Crystal & Case & Theory & Remark & Surface energy (mean of both faces, relative to the equally strained crystal and free H2O at 0 K) [J/m²] & Energy relative to the bulk monoclinic (P21/c) phase without strain and free H2O at 0 K [meV per cation] & Energy of the equally strained crystal that it was cut from relative to the bulk monoclinic (P21/c) phase without strain [meV per cation] & Energy change from the bare film (per pair of charges put on the faces, taking up H2O, negative if favorable) [eV] \\
\hline
a free-standing (111) film of 5 cation layers cut from polar orthorhombic (Pca21) ZrO2 & polar axis c, at +3% biaxial strain, with 1 × (OH⁻ added on the positive face and H⁺ added on the negative face) per 49 Å² cell & one-shot HSE06 on r2SCAN+rVV10 orbitals and geometries & not checked against measurements & 1.0 & 437.5 & 122.0 & -1.394 \\